Calculated properties

1. wurtzite ZnO (P63mc), Cu on Zn's site next to a vacancy of O, charge 0, spin 1/2, about Cs symmetry, nucleus: Zn with 3 O at 2.01 Å, 3.03 Å from the atom with the most spin, mean of 2 alike: DD-PBE0 on HSE06 geometries (remark: this charge is never the stable one; the isotropic part lacks core polarization) isotropic ⁶⁷Zn hyperfine coupling a -3.44 MHz, axial ⁶⁷Zn hyperfine coupling b (A∥ = a + 2b) 0.15 MHz